First-principles data

low quartz (silica), (0001) slab, 7.3 Å film; PBE; conduction band minimum below the vacuum level: 4.84 eV [experiment: SiO2 (phase not stated): electron affinity = 0.9 eV]
MnSeO3 (manganese selenite) (#62), (100) slab, 12.0 Å film; LDA (remark: not the ground state); conduction band minimum below the vacuum level: 4.57 eV
ordered GeSe0.5Te0.5 (#11), two-dimensional crystal, 1 layer; rev-vdW-DF2; conduction band minimum below the vacuum level: 3.86 eV
Li2LuCl5 (I4/m), (100) surface, 4.0 Å film; RPBE; conduction band minimum below the vacuum level: 4.47 eV